Computed values

GaAl5N5P (space group #146), substitutional B on the Al site (site 1 of 3), substitution level 1/10 by DFT-PBEsol → substitution energy E_sub 1.59 eV
triclinic bismuth niobate, substitutional Pt on the Nb site (site 1 of 2), substitution level 1/4 by DFT (r2SCAN) → substitution energy E_sub 9.23 eV
CdB2GeO6 (space group #148), substitutional In on the B site, substitution level 1/8 by DFT-PBEsol → substitution energy E_sub 4.67 eV
Y2AuZn7 (space group #21), substitutional Al on the Zn site (site 2 of 5), substitution level 1/21 by DFT (r2SCAN) → substitution energy E_sub -0.30 eV
ScZr3Ru4 (space group R-3m), Nb substituting for Sc, 1 in 4 by PET-OMAD-S (machine-learned potential) → substitution energy E_sub 0.76 eV
SrCa2Mg9 (space group #166), substitutional Y on the Ca site, substitution level 1/8 by PET-OMat-S (machine-learned potential) → substitution energy E_sub 0.11 eV
Cd3SeTe2 (space group #115), substitutional S on the Te site (site 2 of 3), substitution level 1/8 by DFT-PBEsol → substitution energy E_sub -0.43 eV
MgZn2S2Te (space group Imm2), Li substituting for Mg, 1 in 5 by DFT (r2SCAN) → substitution energy E_sub 0.62 eV
manganese aluminum (space group #221), substitutional Be on the Al site, substitution level 1/16 by DFT (r2SCAN) → substitution energy E_sub 0.59 eV
Hf6CN (space group #163), substitutional Pb on the Hf site, substitution level 1/24 by hybrid DFT (HSE06) → substitution energy E_sub 2.04 eV
potassium calcium chloride (space group #63), substitutional Na on the Ca site, substitution level 1/6 by DFT-PBEsol → substitution energy E_sub 4.86 eV
2H-tantalum disulfide, substitutional Te on the S site, substitution level 1/16 by rVV10 (remark: doubtful: the cells may differ in a second way, such as a distortion that only some of them made, so their differences needn't come from the stated change) → substitution energy E_sub 1.42 eV
hexagonal vanadium diboride, substitutional Lu on the vanadium site, substitution level 1/8 by DFT-PBEsol → substitution energy E_sub 0.78 eV
BiInMn2O6 (space group #146), substitutional Co on the Mn site (site 1 of 2), substitution level 1/8 by DFT (LDA) (remark: doubtful: it includes the strain energy of another functional's geometry) → substitution energy E_sub 1.87 eV
Nb6Mo5Al (space group C2/m), Ti substituting for Nb (next to 2 Al, 6 Mo and 6 Nb), 1 in 12 by DFT (r2SCAN) → substitution energy E_sub -0.12 eV
Pb5CdS6 (space group #12), substitutional In on the Pb site (site 3 of 3), substitution level 1/15 by MACE-MPA-0 (machine-learned potential) → substitution energy E_sub 0.19 eV
Ba2InTaO6 (space group Fm-3m), Sr substituting for Ba, 1 in 8 by vdW-DF3-opt2 → substitution energy E_sub 0.28 eV
Fe2CoGaC (space group #10), substitutional B on the C site, substitution level 1/6 by PET-OMat-S (machine-learned potential) → substitution energy E_sub 0.12 eV
In4AlAs3Sb2 (space group #160), substitutional Bi on the Sb site (next to 4 In), substitution level 1/8 by DFT (r2SCAN) → substitution energy E_sub 0.49 eV
Cu2CdGeS2Te2 (space group #42), substitutional As on the S site, substitution level 1/8 by DFT (r2SCAN) → substitution energy E_sub 1.11 eV
Ba3ZrRu2O9 (space group #194), substitutional Pb on the Ru site, substitution level 1/4 by revTPSS (remark: doubtful: it includes the strain energy of another functional's geometry) → substitution energy E_sub 1.39 eV
Sr3SbBr3 (space group #221), substitutional Sn on the Sb site, substitution level 1/4 by DFT-PBEsol → substitution energy E_sub 1.99 eV
Fe3Al2Si3 (space group P-1), Zn substituting for Al (15-fold site), 1 in 8 by GAM → substitution energy E_sub 0.98 eV
PtNiCu2Al6 (space group #8), substitutional Mn on the Pt site, substitution level 1/4 by DFT-PBEsol → substitution energy E_sub 1.95 eV